Simulation summary

- Ti5Rh3 (Im-3m), Co substituting for Rh, 1 in 12: PET-OMat-S (machine-learned potential) ΔE_sub 1.0 eV
- monoclinic Ga₄In₂As₅Sb (Pm), Fe incorporated on the Ga sublattice (site 1 of 4), sublattice concentration 1/8: DFT-r2SCAN ΔE_sub 1.5 eV
- M-type GdTaO4 (C2/c), P substituting for O (3-fold site), 1 in 16: MACE-MPA-0 (machine-learned potential) ΔE_sub 7.0 eV
- tetragonal Co₃ZrHf₂ (P4/mmm), Ni incorporated on the Co sublattice (14-fold site), sublattice concentration 1/12: PET-OMat-S (machine-learned potential) ΔE_sub 0.0 eV